Computed values

- In at the (10-12)[1-210] symmetric tilt grain boundary in hcp Ru, one solute atom per 0.69 nm²: GGA-PBEsol (remark: the same calculation in r2SCAN missed its lab check) segregation energy from a substitutional site in bulk Ru (negative if bound) (most stable site) -0.70 eV